Calculated properties

Within DFT-PBEsol, the ordered Ga0.5Al0.5Sb (010) surface in Cm (film 5.5 angstroms in thickness) (remark: doubtful: it includes the strain energy of another functional's geometry) is found to have a specific surface energy of 0.33 J/m². Within DFT-PBE, a sheet of Ge4H is found to have an a of 4.065 Å and a separation of the outermost nuclei along the surface normal of 13.82 Å.